YAgPb2S4 (space group P2/m) | TM | ΔHf: -0.95 eV/atom
silicon carbide (space group C2/m) | GGA-PBEsol | highest zone-center phonon frequency of the computed cell: 948.4 cm⁻¹
CrAuO₂ (space group P6₃/mmc) | HISS (remark: not the ground state) | largest atomic spin magnetic moment: 2.650 μ_B
Co5Al4Ge (space group P4/mmm) | GGA-PBEsol | calculated bandgap energy: 0.00 eV
GaAlIr₄Zr₂Y₂ (space group C222) | GGA-PBEsol | V/N: 19.4 Å³ per atom
YPd2Al (space group P63/mmc), at 6 GPa | OFR2 | calculated bandgap energy: 0.00 eV
ZrSi2C3 (space group Imm2) | HSE06 | calculated direct band gap: 1.127 eV
TaAsO₅ (space group P4/nmm) | GGA-PBEsol | total (electronic + ionic) dielectric constant: 18.5